[HSE06 ΔSCF on r²SCAN geometries] monoclinic HfO2 (P21/c, No. 14), (Si_{Hf} + H_{i}) complex, charge -1, atom: Si with 1 H at 1.40 Å and 3 O at 1.63 to 1.66 Å, part of the defect (remark: such values missed their lab check; the frozen core may make Si's shifts 10 to 20% too large): Si 2p core-level binding energy shift relative to substitutional Si on the Hf site in charge state 0 = -1.70 eV
[r²SCAN + Boltzmann transport with a constant mean free path] rock salt TiC, r2SCAN structure (remark: this method missed its lab check; the mean Hall coefficient's sign depends on the scattering that is assumed): normal Hall coefficient at 295 K (low field, negative for n-type conduction) = -4.26 ×10⁻¹⁰ m³/C
[spin-polarized r²SCAN+rVV10 on geometries relaxed without spin] (0001)-oriented wurtzite Al0.75Sc0.25N between shorted (111)-oriented chromium electrodes, 8 cation planes thick, ordered alloy with zigzag chains of the rarer cation, bcc Cr strained to fit the film, abrupt single-domain model (remark: the same calculation in HSE06 missed its lab check; the electrode is strained by up to 7.1%; an electrode reconstructed; sensitive to spin): conduction-band offset from the electrode Fermi level (P away from the interface) = 1.77 eV, electron barrier Φe at the interface with positive bound polarization charge = 1.75 eV, hole injection barrier at the electrode from which the polarization points away = 2.26 eV, hole barrier height for polarization directed toward the interface = 2.29 eV
[harmonic transition-state theory on rev-vdW-DF2] the reaction cyclo[C(CH(CH3)2)CH2CH2CH(CH3)CHCH]* → cyclo[C(CH(CH3)2)CH2CH2C(CH3)CHCH]* + H* on Ru(10-11) (remark: this method missed its lab check on barriers): log10 of the forward rate constant in s⁻¹ at 200 °C = 12.8, log10 of the forward rate constant in s⁻¹ at 300 °C = 12.9, log10 of the forward rate constant in s⁻¹ at 400 °C = 13.0, log₁₀(k_−1/s⁻¹), reverse step, per site with θ = 1 for each reacting adsorbate, T = 300 °C = 6.8